Within PBEsol ΔSCF on r²SCAN+rVV10 geometries, a C atom (in a molecule with no bond to the surface; bonded to 2 H, C and Ga; one of 3 alike) of intact adsorbed GaEt3 on (0001) surface of ruthenium with every fcc hollow occupied by one hydrogen atom (θ = 0.99 nm⁻²) (remark: its lab check passed, but had no case like this) is found to have a C 1s binding energy (referenced to the Fermi level, calibrated to one measured line) of 283.17 eV.
Within r2SCAN meta-GGA, an O atom (bonded to 2 Ga and 1 Zn; 2.68 Å from the defect) at an O vacancy (charge 0; the missing O was bonded to 3 Ga; nearest metals Ga at 1.6 Å, Ga at 1.7 Å, Ga at 2.3 Å, Ga at 3.2 Å and Ga at 3.3 Å) in amorphous gallium-zinc oxide (5:1 Ga:Zn) (remark: such values missed their lab check; a learned potential made the glass; includes a lasting rearrangement of the glass) is found to have a ¹⁷O quadrupolar coupling constant C_Q of 6.24 MHz and a quadrupolar asymmetry parameter ηQ of 0.50.